| crystal | space group | case | observed | method | bulk modulus [GPa] |
|---|---|---|---|---|---|
| SrCuIn2Sn | #107 | - | - | SevenNet-0 (machine-learned potential) | 42 |
| Al4CO4 | I-4 | - | - | SevenNet-l3i5+D3(BJ) (machine-learned potential) | 124 |
| TiNb3 | #129 | - | - | DFT (PBEsol) | 159 |
| Mg2LiAlSe4 | #8 | - | - | DFT (PBEsol) | 42 |
| NaCu2PSe3S | Cm | - | - | DFT (PBEsol) | 50 |
| Ba2TiSnSe6 | #225 | - | - | hybrid DFT (HSE06) | 56 |
| InB3P3Sb | R3m | - | - | DFT (PBEsol) | 101 |
| Ti2SnN | R3m | - | - | PET-OMat-S (machine-learned potential) | 144 |
| CsZnP | #194 | - | - | MACE-MPA-0 (machine-learned potential) | 33 |
| In3AlAsSb3 | #6 | - | - | SOGGA | 49 |
| rhombohedral perovskite BiAlO3 | - | - | - | PET-OMAD-S (machine-learned potential) | 137 |
| Mo3AsP2 | #155 | - | - | DFT (r2SCAN) | 217 |
| LaSrPdAg | #38 | - | - | SevenNet-l3i5 (machine-learned potential) | 37 |
| CaAgTeCl | R-3m | - | - | rVV10 | 44 |
| zinc-blende AlAs | F-43m | at 6 GPa | AlAs (zincblende, F-43m) at ambient pressure: bulk modulus 77 GPa | PET-OMAD-S (machine-learned potential) | 94 |
| Bi2Sb2SeTe5 | C2/m | - | - | rVV10 | 34 |